hcp copper (0001) surface, slab thickness = 6.4 Å
functional: rSCAN
average DOS within approximately ±0.2 eV of the Fermi level: 0.339 states/eV per atom

tetragonal Ti₄AgCu (1 1 0) surface (space group P4/mmm), slab thickness = 4.1 Å
functional: optB88-vdW
average DOS within approximately ±0.2 eV of the Fermi level: 1.611 states/eV per atom

MnVO4 (space group Cmmm), (100) surface, 9.4 Å film
functional: GGA-PBEsol
average DOS within approximately ±0.2 eV of the Fermi level: 0.336 states/eV per atom
spin polarization near the Fermi level: 9.82 %
maximum local spin moment: 2.386 μ_B

hexagonal TaMoC₂ (112̄0) surface (space group P6̄m2), slab thickness = 5.9 Å
functional: GGA-PBEsol
average DOS within approximately ±0.2 eV of the Fermi level: 0.688 states/eV per atom

CaC2-type lutetium dicarbide (1 0 0) surface (space group I4/mmm), slab thickness = 3.5 Å
functional: r²SCAN
average DOS within approximately ±0.2 eV of the Fermi level: 0.252 states/eV per atom

NiCu6, (001) film, about 8 Å thick ({311} on the underlying cubic axes), with Ru for the outermost Cu
functional: GGA-PBEsol
average DOS within approximately ±0.2 eV of the Fermi level: 1.343 states/eV per atom
spin polarization near the Fermi level: -25.90 %
maximum local spin moment: 0.494 μ_B

orthorhombic WMo₂ (0 0 1) surface (space group Fmmm), slab thickness = 20.0 Å
functional: DFT-LDA
average DOS within approximately ±0.2 eV of the Fermi level: 0.724 states/eV per atom

chromium arsenide (CrAs), (010)-oriented film, ~7 Å thick, outermost As replaced by P
functional: DFT-LDA
average DOS within approximately ±0.2 eV of the Fermi level: 0.817 states/eV per atom
spin polarization near the Fermi level: 28.88 %
maximum local spin moment: 2.495 μ_B

HfNi, (001)-oriented film, ~10 Å thick, outermost Hf replaced by Zr
functional: PW91
average DOS within approximately ±0.2 eV of the Fermi level: 0.827 states/eV per atom

D022 TaAl3 (space group I4/mmm)
functional: RPBE
average DOS within approximately ±0.2 eV of the Fermi level: 0.167 states/eV per atom
⟨vF⟩: 3.490 10⁵ m/s

D0a TaNi₃ (0 0 1) surface, slab thickness = 4.5 Å
functional: r²SCAN
average DOS within approximately ±0.2 eV of the Fermi level: 0.777 states/eV per atom

MoSiC2 (space group P63mc), (11-20) surface, 7.7 Å film
functional: r²SCAN
average DOS within approximately ±0.2 eV of the Fermi level: 0.423 states/eV per atom

tetragonal WGeSi (1 0 0) surface (space group I4mm), slab thickness = 4.9 Å
functional: optB88-vdW
average DOS within approximately ±0.2 eV of the Fermi level: 0.478 states/eV per atom

L10 NiFe (1 0 1) surface, slab thickness = 6.2 Å
functional: GGA-PBE
average DOS within approximately ±0.2 eV of the Fermi level: 0.916 states/eV per atom
spin polarization near the Fermi level: -66.17 %
maximum local spin moment: 2.784 μ_B

monoclinic PtNiGeSi (0 1 0) surface (space group P2₁/m), slab thickness = 3.5 Å
functional: DFT-LDA
average DOS within approximately ±0.2 eV of the Fermi level: 0.395 states/eV per atom

rhombohedral NaMoO₂ (space group R3̄m)
functional: GGA-PBEsol
average DOS within approximately ±0.2 eV of the Fermi level: 0.264 states/eV per atom
⟨vF⟩: 6.345 10⁵ m/s

TiPtSi2 (space group Pmn21), (100) surface, 6.1 Å film
functional: DFT-LDA
average DOS within approximately ±0.2 eV of the Fermi level: 0.628 states/eV per atom

rhombohedral ordered Zr₀.₅Ti₀.₅N (space group R3̄m)
functional: vdW-DF-cx
average DOS within approximately ±0.2 eV of the Fermi level: 0.405 states/eV per atom
⟨vF⟩: 6.582 10⁵ m/s

tetragonal YInN₂ (1 1 0) surface (space group P4/mmm), slab thickness = 9.5 Å
functional: r²SCAN
remark: doubtful
average DOS within approximately ±0.2 eV of the Fermi level: 0.038 states/eV per atom

beta-cobalt aluminide (1 1 0) surface, slab thickness = 11.9 Å
functional: r²SCAN
average DOS within approximately ±0.2 eV of the Fermi level: 0.426 states/eV per atom

hcp rhenium
functional: rVV10
average DOS within approximately ±0.2 eV of the Fermi level: 0.805 states/eV per atom

hexagonal LiHg₃ (0001) surface (space group P6₃/mmc), slab thickness = 7.2 Å
functional: LDA (VWN)
remark: doubtful
average DOS within approximately ±0.2 eV of the Fermi level: 0.473 states/eV per atom

monoclinic TaNb₂N₃ (space group Cm)
functional: GGA-PBE
remark: doubtful
average DOS within approximately ±0.2 eV of the Fermi level: 0.083 states/eV per atom

1H-CaAlSi (112̄0) surface, slab thickness = 8.4 Å
functional: GGA-PBEsol
average DOS within approximately ±0.2 eV of the Fermi level: 0.540 states/eV per atom

monoclinic Mn₂Fe₃ (0 0 1) surface (space group C2/m), slab thickness = 4.4 Å
functional: GGA-PBEsol
average DOS within approximately ±0.2 eV of the Fermi level: 1.276 states/eV per atom
spin polarization near the Fermi level: 7.99 %
maximum local spin moment: 3.175 μ_B

tetragonal cupric oxide (CuO) (space group P4₂/mmc), (1 0 1) slab, slab thickness = 5.0 Å
functional: PBE+D3(BJ)
average DOS within approximately ±0.2 eV of the Fermi level: 0.600 states/eV per atom

monoclinic cobalt monogermanide (1 0 0) surface, slab thickness = 11.6 Å
functional: BLYP
average DOS within approximately ±0.2 eV of the Fermi level: 0.743 states/eV per atom

tetragonal CuSnO₂ (1 0 0) surface (space group I4mm), slab thickness = 7.7 Å
functional: GGA-PBEsol
average DOS within approximately ±0.2 eV of the Fermi level: 0.506 states/eV per atom
spin polarization near the Fermi level: -36.89 %
maximum local spin moment: 0.319 μ_B

monoclinic ordered W₀.₅Mo₀.₅Si₂ (1 0 0) surface (space group C2/m), slab thickness = 7.9 Å
functional: GGA-PBE
average DOS within approximately ±0.2 eV of the Fermi level: 0.549 states/eV per atom

InBi (space group P4/nmm), (001) surface, 4.9 Å film
functional: GGA-PBE
remark: doubtful
average DOS within approximately ±0.2 eV of the Fermi level: 0.428 states/eV per atom

monoclinic MoReS₄ (space group C2/m), 2D slab, 1-layer-thick film
functional: DFT-LDA
average DOS within approximately ±0.2 eV of the Fermi level: 0.474 states/eV per atom

hexagonal tin (Sn) (space group P6₃/mmc), (0001) slab, H-capped slab of thickness 15.4 Å
functional: GGA-PBE
average DOS within approximately ±0.2 eV of the Fermi level: 0.025 states/eV per atom